Computed values

Formula & Case & Functional & Remark & Result \\
\hline
Ge substituting for one Co atom at a depth of 2.1 Å in Al/Co-terminated CoAl(110) & - & rev-vdW-DF2 & metastable, as a structure with a displaced host atom lies over 1 eV lower & height of Ge above the clean surface's top atoms -1.70 Å; displacement of Ge from the lattice site 0.44 Å; distance from Ge to the nearest Co 2.45 Å; distance from Ge to the nearest Al 2.57 Å; Bader charge of Ge -0.90 e; largest displacement of a host atom 0.48 Å \\
one germanium atom incorporated on the platinum sublattice of PtSi at 1.0 Å below the silicon-terminated (011) face & b < a < c setting, Ge relaxes off-site & rev-vdW-DF2 & - & height of Ge above the clean surface's top atoms 0.41 Å; displacement of Ge from the lattice site 1.63 Å; distance from Ge to the nearest Pt 2.64 Å; distance from Ge to the nearest Si 2.74 Å; Bader charge of Ge 0.35 e; largest displacement of a host atom 0.54 Å \\
Ge in place of one Si atom 4.5 Å below the Si-terminated hexagonal MoSi2(10-11) surface & - & rev-vdW-DF2 & - & height of Ge above the clean surface's top atoms -4.52 Å; displacement of Ge from the lattice site 0.01 Å; distance from Ge to the nearest Mo 2.59 Å; distance from Ge to the nearest Si 2.60 Å; Bader charge of Ge -0.20 e; largest displacement of a host atom 0.06 Å \\